First-principles data

Task: estimate the DFT (r2SCAN) result for NaZr2F8 in No. 12.
Answer: magnetic moment 0.09 μB/atom